* fluorinated wurtzite ZnO(10-10) with 11.9 F/nm², ligand transfer F* + CH3COCl → Cl* + CH3COF, which hands Cl to a top Zn atom (originally bonded to 4 F and 1 O), 1.34 nm² cell: r2SCAN+rVV10 (remark: the surface is metastable, as it has a lower form) length of the new Cl-Zn bond in the product 2.29 Å